TASK run on threefold-coordinated Si atom with one dangling bond and three C neighbours, near the interface between SiO2 and 4H-SiC(11-20), 0.8 Å into the 4H-SiC from interface 1 (remark: one site in one model; the same calculation in HSE06 failed its lab check) finished: thermodynamic transition level ε(+1/0) relative to the 4H-SiC valence band maximum = 1.28 eV, thermodynamic transition level ε(0/-1) relative to the 4H-SiC valence band maximum = 2.74 eV